RPBE on r2SCAN geometries gives rhenium diffusion by exchange with a vacancy in Al3Ru2 (I4/mmm) (on Ru's site, paired with a vacancy of Ru, rich limits set by the pure elements or spontaneous vacancies, ignoring other compounds) (remark: the same calculation in r2SCAN missed its lab check; diffusion in real samples may be far faster) a Q with thermal equilibrium vacancies (Ru-rich limit) of 4.90 eV and a Q with thermal equilibrium vacancies (Al-rich limit) of 3.21 eV.
PBEsol on r2SCAN geometries predicts that yttrium diffusion by exchange with a vacancy in NiSi2 (Fm-3m) (on Ni's site, paired with a vacancy of Ni, rich limits set by the pure elements or spontaneous vacancies, ignoring other compounds) (remark: the same calculation in r2SCAN missed its lab check; diffusion in real samples may be far faster) has a Q with thermal equilibrium vacancies (Ni-rich limit) of 3.18 eV and a Q with thermal equilibrium vacancies (Si-rich limit) of 1.82 eV.
RPBE on r2SCAN geometries predicts that osmium diffusion by exchange with a vacancy in AlTa2C (P63/mmc) (on Al's site, paired with a vacancy of Al) (remark: the same calculation in r2SCAN missed its lab check; diffusion in real samples may be far faster) has a diffusion activation energy at the equilibrium vacancy concentration, bulk Al reference of 3.76 eV.
DFT-r2SCAN predicts that germanium diffusion by exchange with a vacancy in ZrB2 (P6/mmm) (on Zr's site, paired with a vacancy of Zr, rich limits set by the pure elements or spontaneous vacancies, ignoring other compounds) (remark: this method missed its lab check; may not be converged with the cell's size; diffusion in real samples may be far faster) has a Q with thermal equilibrium vacancies (Zr-rich limit) of 8.83 eV and a Q with thermal equilibrium vacancies (B-rich limit) of 5.63 eV.